Simulation summary

[r2SCAN meta-GGA] interstitial H near the GeO2/Ge(110) interface, 4.8 Å into the amorphous GeO2 from interface 2, bonded to 1 O at charge +1, bonded to 1 O at charge -1 (remark: one site in one model; one charge is only metastable; the H stays a proton, with its electrons on the stack's own atoms; its depth differs with its charge; the same calculation in HSE06 missed its lab check): +1/0 trap level above the germanium valence band edge = 1.04 eV, +1/-1 trap level above the germanium valence band edge = 0.63 eV